Computed values

* first-order saddle point along the gas-phase silylation pathway from IrCl(CO)3 + Si2Cl6 to Ir(SiCl3)(CO)3 + SiCl4, reaction step 2 of 2 on the singlet potential energy surface: ωB97X-D3(BJ) length of the Ir–Cl bond that is cleaved in the reaction 2.52 Å, Mayer bond order (MBO) of the Ir–Cl bond cleaved during the reaction 0.29, interatomic distance for the Si–Si bond that undergoes cleavage 4.07 Å, Mayer bond order of the Si-Si bond cleaved in the reaction 0.00, iridium–silicon distance for the bond that the reaction forms 2.32 Å, MBO of the Ir–Si bond that forms in the reaction 0.84